First-principles data

formula, space group, system, functional, remark, result
NiPdCo6, No. 6, -, EAM (force field), -, G_Hill 58.77 GPa; E_VRH 158.5 GPa; Poisson's ratio (Hill) 0.348; longitudinal sound velocity vl (polycrystalline) 5.243 km/s; transverse wave speed cT in a polycrystalline solid 2.528 km/s; θD from elastic constants 372.6 K
Zr6CoAlSb, P-62c, -, PBEsol, -, calculated E_gap 0.00 eV
ordered W0.5Mo0.5O3, No. 25, under biaxial strain of +1.5% in the (010) plane, PBE, doubtful: the gap is so narrow that the bands may be inverted, CBM effective mass 0.23 m0
ordered Ga0.75Al0.25N, No. 215, under biaxial strain of +1% in the (001) plane, r2SCAN+D3(BJ), -, volume 11.4 Å3/atom
NiPt3GeSi3, No. 6, uniaxially strained by +1% along [001], PET-OMat-S (machine-learned potential), -, volume 15.0 Å3/atom
HfZrS4, -, sheet, optB88-vdW, doubtful, CBM effective mass 0.41 m0
LaLuAl2O6, I-42m, -1% biaxial strain in the (001) plane, PBEsol, -, directionally averaged hole effective mass (harmonic mean) 0.934 m0; strain energy 2.457 meV/atom; half-trace of the in-plane stress tensor (compression negative) -3.615 GPa
HfSiC2, No. 156, -, PBEsol, -, ρ_calc 7.391 g/cm³; average nearest-neighbor distance ⟨dNN⟩ 1.973 angstrom; lattice constant a 3.288 angstrom; lattice constant c 16.60 angstrom; ⟨d⟩ from the Hf site to its 4 NNs 2.116 angstrom
AuCu2Sn, P-6m2, -, PET-OMat-S (machine-learned potential), without LO-TO splitting, highest phonon wavenumber at q = 0 (without LO–TO splitting) 232 cm-1
GaS (gallium(II) sulfide), -, isolated sheet, rev-vdW-DF2, doubtful: the cell isn't fully relaxed, E_vac − E_CBM 3.97 eV
FeCo2NiB2, Cm, -, LAK, -, average DOS within approximately ±0.2 eV of the Fermi level 0.454 states/eV per atom; spin polarisation in the vicinity of the Fermi level -28.89 %; maximum local spin moment 2.863 μ_B
LuYO3, No. 156, under biaxial strain of -2% in the (0001) plane, r2SCAN, doubtful, strain energy 11.07 meV/atom